Simulation summary

Task: estimate the PBEsol result for the Pb4S2SeTe(100) surface (C2/m) (14.0 Å slab).
Answer: surface energy 0.49 J/m²

Q: What does r²SCAN+rVV10 give for the ordered Sn0.4Si0.2Ge0.4(010) surface (C2/m) (5.7 Å slab) (remark: doubtful: it includes the strain energy of another functional's geometry)?
A: The surface energy is 0.72 J/m².